First-principles data

r²SCAN predicts that Sc5Mg2Cu2In (P4/mbm) has a hyperbolic spectral bandwidth Δ(ħω) of 0.00 eV and a mean imaginary part of the interband dielectric function from 800 to 2500 nm of 29.